Calculated properties

Task: estimate the DFT-HSE06 result for PtNi2Ge4 in R-3m (-2.4% biaxial strain in the (0001) plane).
Answer: density of states N(E) averaged over approximately EF ± 0.2 eV 0.257 states/eV per atom, E(ε) − E(0) 16.65 meV atom⁻¹ and half-trace of the in-plane stress tensor (compression negative) -7.517 GPa

Q: What does DFT-PBEsol give for TiTaCr2C4 in R-3m?
A: The volume is 9 Å3/atom.

Q: What does DFT-r2SCAN give for AgC2N3 in Pnma?
A: The mh* (harmonic average over directions) is 1.223 m₀.

Q: What does DFT-r2SCAN give for K4HClBr2 in P2/m?
A: The formation enthalpy is -1.6 eV atom⁻¹.